Calculated properties

We ran transition-state theory on r²SCAN+rVV10 on the reaction MoO2(acac)2 → C10H13MoO6* + H* (by C-H scission; MoO2(acac)2 = bis(acetylacetonato)dioxomolybdenum) at a full inhibitor layer of aniline (bound by aniline → C6H6N* + ½ H2; 2.7 per nm²) on clean (110) surface of tungsten (1.48 nm² slab cell, gas phase at 10 Pa) (remark: not checked against measurements; a product has no bond to the surface, and might desorb; assumes that the H is carried off; with estimated vibrations) and found that its log10 of the net rate per site in s⁻¹, ignoring competing reactions (150 °C) is -17.8, its log10 of the net rate per site in s⁻¹, ignoring competing reactions (250 °C) is -11.9 and its log10 of the net rate per site in s⁻¹, ignoring competing reactions (350 °C) is -7.9.

We ran transition-state theory on HSE06-D3(BJ)//r²SCAN+rVV10 on the reaction O-H* + MoO2Cl2 → O-MoO2Cl* + HCl at a full inhibitor layer of phenylphosphonic acid (bound by PhPO3H2 + OH* → PC6H6O3* + H2O; 3.4 per nm²), less one molecule per cell, on amorphous SiO2 with 4.1 OH per nm² (1.45 nm² cell, gas at 10 Pa) (remark: not checked against measurements; one patch of a glass that a learned potential made; the slab has a lower form; with estimated vibrations) and found that its log10 of the net rate per site in s⁻¹, ignoring competing reactions (250 °C) is -1.9, its log10 of the net rate per site in s⁻¹, ignoring competing reactions (400 °C) is -1.1 and its log10 of the net rate per site in s⁻¹, ignoring competing reactions (550 °C) is -1.0.

We ran transition-state theory on rev-vdW-DF2//r²SCAN+rVV10 on bis(cyclopentadienyl)dihydridomolybdenum adsorbed on amorphous Ta₂O₅ film surface with an areal OH density of 4.7/nm² (1.27 nm² slab cell, gas phase at 10 Pa) (remark: not checked against measurements; one patch of a glass that a learned potential made; the slab has a lower form) and found that its log10 of the equilibrium fractional coverage by the intact molecule, ignoring reactions (250 °C) is -3.9.

We ran transition-state theory on rev-vdW-DF2//r²SCAN+rVV10 on the reaction C7H15F3NSi* → CH2* + C6H13F3NSi* at a full inhibitor layer of (dimethylamino)dimethyl(3,3,3-trifluoropropyl)silane (bound by SiMe2(C2H4CF3)(NMe2) → SiC7H15NF3* + ½ H2; 1.9 per nm²) on bare Ru(0001) (1.57 nm² cell) (remark: r2SCAN+rVV10 missed its lab check on layers' densities and losses; the products may lie far above their lowest places; with estimated vibrations) and found that its log10 of the reverse rate constant in s⁻¹ (250 °C) is 7.9.